Computed values

## orthorhombic Ca3Mn2O7 (space group Cmc21)
r2SCAN+U results
remark: without LO-TO splitting
ω_max(Γ): 789 1/cm